DFT results

We ran GW (G0W0@r²SCAN) on Cd5SSe3Te in R3m (at 4 GPa) and found that its computed Eg (direct) is 1.043 eV.
We ran EAM (force field) on the Ti-W-Co compound Ti4WCo3 in P4/mmm and found that its volume per atom is 14.9 Å³/atom.
We ran r2SCAN on Al2BP2As in I-4m2 (-1% uniaxial strain along [100]) and found that its c is 16.29 Å, its density is 3.107 g/cm³, its mean NN distance is 2.230 Å, its minimum first-shell coordination distance d_min of P is 2.106 Å, its maximum first-shell bond length around phosphorus is 2.338 Å and its average transverse strain is 0.190 %.
When HfWGe2Si2 in P4mm is calculated with PBEsol, the min. optical phonon freq. at Γ (imag. as negative) is 120.7 cm^-1, the e-ph resistivity at 300 K (I ∥ ab) is 17.99 micro-ohm cm, the c-axis electron-phonon resistivity at 300 K is 33.45 micro-ohm cm, the λ is 0.450 and the electron mean free path (EMFP) at 300 K is 9.538 nm.
We ran r²SCAN+D3(BJ) on the Rh-Mg-In compound Rh3Mg2In in P4/mmm and found that its E_f is -0.55 eV atom⁻¹.
We ran PBEsol on HSE06 bands + SOC on YAuS2 (yttrium gold sulfide) in R-3m and found that its one-third of the trace of the electron mobility tensor at 300 K is 33.46 cm²/(V s), its μe in the basal plane at 300 K is 32.02 cm²/(V s), its μn (∥ c, T = 300 K) is 36.35 cm²/(V s), its Tr(μh)/3 at T = 300 K is 69.22 cm²/(V s), its μh (⊥ c, 300 K) is 54.18 cm²/(V s) and its hole mobility parallel to c at T = 300 K is 99.30 cm²/(V s).
We ran HSE06 on RaAu2F6 (radium gold fluoride) in Immm and found that its density of states within about 0.2 eV of the Fermi energy is 0.121 states/eV per atom.
We ran r2SCAN on the Hf-Pb compound Hf2Pb in I4/mcm and found that its density of states within about 0.2 eV of the Fermi energy is 0.348 states/eV per atom.
We ran HSE06+D3(BJ) on Pt2ZrS2Se4 in P3m1 (+4.5% shear strain between [11-20] and [1-100]) and found that its computed bandgap energy is 0.00 eV.
When Mg5SSe4 in I4/mmm (+1.5% biaxial strain in the (001) plane, other dimensions held) is calculated with PET-OMat-S (machine-learned potential), the strain energy per atom is 4.221 meV atom⁻¹ and the mean in-plane normal stress in the tension-positive convention is 2.128 GPa.
When the Al-Co-Ir-Ni compound AlCoIrNi in Pmmm is calculated with PBEsol+DMFT, the computed bandgap energy is 0.00 eV.
We ran HISS on ZrSnTaSe4Te2 in Cm and found that its volume per atom is 29.4 Å³/atom.